Computed values

alpha-tetrafluoromethane in No. 15; DD-r²SCANH; theoretical band gap E_g: 17.27 eV
Cs3Rb2AuSbP in R3m; DFT-r2SCAN; directionally averaged hole effective mass (harmonic mean): 1.040 m0